BN in F-43m, vanadium (V, which isn't a vacancy) on B's site, charge -1, spin 3/2, about C3v symmetry, nucleus: B with 4 N at 1.50 to 1.58 Å, 2.64 Å from the atom with the most spin, mean of 3 alike by HSE06 (remark: in a test radical the isotropic part was over 25% off the all-electron value) => isotropic ¹¹B hyperfine coupling a 4.00 MHz, axial ¹¹B hyperfine coupling b (A∥ = a + 2b) 1.07 MHz